Computed values

According to PET-OMAD-S (machine-learned potential), Ga₃PSb₂ (space group P3m1) has a ΔHf of -0.15 eV per atom. At the MACE-MPA-0 (machine-learned potential) level, AgCuO₂ (space group C2/m) (remark: doubtful: it relaxed to a cell whose proportions differ from the given one's by over 8%) shows a ΔHf of -0.49 eV per atom. At the PBEsol level, CdGaAsS (space group R3m) shows a ΔHf of -0.47 eV per atom. At the r2SCAN level, Cr2MoRu (space group R-3m) shows a ΔHf of 0.29 eV per atom. At the r²SCAN-L level, TiTa₅C₆ (space group P3̄m1) (remark: doubtful: it includes the strain energy of another functional's geometry) shows a ΔHf of -0.75 eV per atom. At the MS2 level, HfMo₂Si₆ (space group C222) shows a ΔHf of -0.33 eV per atom. At the PBEsol level, CuMg₂AlS₄ (space group I4̄) shows a ΔHf of -1.12 eV per atom. According to MS-B86bl, W₂CGe (space group R3m) (remark: doubtful: it includes the strain energy of another functional's geometry) has a ΔHf of 0.23 eV per atom.